Calculations on the Si knock-on in CSi [P6_3mc, no. 186] (4H polytype, on one of the polytype's inequivalent sites, bonded to 4 C, 192-atom cell at 0 K, kicked about 3° off [10-10], 17° from pointing at a bonded neighbour, on a line that passes 0.5 Å from the C atom 1.8 Å ahead) with r2SCAN molecular dynamics (remark: not checked against measurements; from the kinematics of one head-on collision with a free atom) yield a minimum incident H ion energy to transfer the threshold displacement energy (any surviving defect) of 177 eV, a minimum incident He ion energy to transfer the threshold displacement energy (any surviving defect) of 54.3 eV, a minimum incident B ion energy to transfer the threshold displacement energy (any surviving defect) of 29.5 eV, a minimum incident F ion energy to transfer the threshold displacement energy (any surviving defect) of 24.6 eV, a minimum incident Ar ion energy to transfer the threshold displacement energy (any surviving defect) of 24.4 eV and a minimum incident As ion energy to transfer the threshold displacement energy (any surviving defect) of 29.9 eV.

With r2SCAN molecular dynamics, we obtain for the Ge knock-on in GeSi [F-43m, no. 216] (bonded to 4 Si, 144-atom cell at 0 K, kicked along [0.32 -0.48 1], 26° from pointing at a bonded neighbour, on a line that passes 1.1 Å from the Si atom 2.2 Å ahead) (remark: not checked against measurements; from the kinematics of one head-on collision with a free atom) a minimum incident H ion energy to transfer the threshold displacement energy (any surviving defect) of 304 eV, a minimum incident He ion energy to transfer the threshold displacement energy (any surviving defect) of 82.8 eV, a minimum incident B ion energy to transfer the threshold displacement energy (any surviving defect) of 36.4 eV, a minimum incident F ion energy to transfer the threshold displacement energy (any surviving defect) of 24.9 eV, a minimum incident Ar ion energy to transfer the threshold displacement energy (any surviving defect) of 17.9 eV and a minimum incident As ion energy to transfer the threshold displacement energy (any surviving defect) of 16.4 eV.